[DFT (PBEsol)] cubic Mg2Si, neutral Si monovacancy, 24-atom cell (remark: doubtful: the moment doesn't fit the electron count, so bands are partly filled on this k-mesh): total spin magnetic moment of the cell = 0.718 μ_B, largest on-site spin moment = 0.011 μ_B